Computed values

cubic Pt (space group Fm-3m), solute element Co at the (111)-oriented free surface, substitutional Co in the Pt edge row of a close-packed step (type B, triangular microfacet), Co–Co spacing 8.3 Å along the step, unreconstructed vicinal (332) with 12.8 Å terraces | LDA on rescaled PBEsol geometries | local magnetic moment on Co 2.0 μ_B
cubic Ir (space group Fm-3m), solute element Co at the (111)-oriented free surface, surface: vicinal (332) (unreconstructed), step: B (close-packed, triangular microfacet), terrace width: 12.5 Å, line density: 1 Co/8.1 Å of step, site: substitutional Co_Ir (top layer, mid-terrace) | DFT-PBEsol | local magnetic moment on Co 1.5 μ_B
hexagonal Ru (space group P6_3/mmc), solute element Co at the (0001)-oriented free surface, cobalt replacing a surface-layer ruthenium atom at the foot of a close-packed B step with a triangular microfacet, one solute per 8.1 Å of step, on unreconstructed vicinal (01-19) with terraces of mean width 10.5 Å separated by alternating A and B steps | DFT-PBEsol | local magnetic moment on Co 0.6 μ_B
ZrC (space group Fm-3m), Co migration by the vacancy mechanism, on C's site, paired with a vacancy of C | optB86b-vdW on r²SCAN geometries | local magnetic moment on Co in the transition state 0 μ_B